Calculated properties

chalcopyrite AgGaS2 in #122, (110) slab, 4.0 Å thick layer
functional: PBEsol
theoretical smallest direct gap: 2.723 eV
expt.: bulk AgGaS2 (chalcopyrite, I-42d): band gap 2.7 eV (298 K)

WMo3N2 in Imm2
functional: r²SCAN+rVV10
DOS within ~0.2 eV of EF: 0.525 states/eV per atom

K2Zn6O7 in #136, (100) slab, 10.8 Å thick layer
functional: r²SCAN
mean nearest-neighbour distance: 2.015 Å
slab thickness d between the centres of the outermost atoms: 9.389 Å
separation of the closest pair of atoms: 1.863 Å

In3P2As in Imm2, (010) surface, 12.8 Å film
functional: PBE
specific surface energy: 0.59 J/m²

monoclinic AlNbO4 in #12, (100) slab, 11.7 Å thick layer
functional: PBE
valence band maximum below the vacuum level: 7.64 eV

Cd5S4Se in #160, (11-20) slab, 6.3 Å thick layer
functional: PBE
mean nearest-neighbour distance: 2.524 Å
slab thickness d between the centres of the outermost atoms: 4.789 Å
separation of the closest pair of atoms: 2.485 Å

CoF2 in P42/mnm, In substituting for Co, under -1.6% of biaxial strain in the (001) plane, 1 in 8
functional: PBEsol
total magnetization of the cell: 20 Bohr magnetons
largest atomic spin magnetic moment: 2.465 Bohr magnetons

LiSbO2 in #99, two-dimensional (2D) nanosheet, number of layers: 2
functional: rev-vdW-DF2
CBM depth below vacuum: 3.57 eV